DFT results

an extra Sr atom in organosilicate glass (SiCOH) with two methyl groups to three Si, charge +2, mean over cells' lowest sites | r2SCAN meta-GGA (remark: the glass is a bond-switching model) | Bader charge on the Sr atom: 1.74 e | M_tot: 0 μB
an extra Sr atom in organosilicate glass (SiCOH) with one methyl group to each Si, charge +2, mean over cells' lowest sites | r2SCAN meta-GGA (remark: the glass is a bond-switching model) | Bader charge on the Sr atom: 1.70 e | M_tot: 0 μB